First-principles data

r2SCAN predicts that a neutral vacant oxygen site (Va(O)) in NbAlCa2O6 [R3] has a change in net magnetic moment per vacancy of 0.00 μ_B.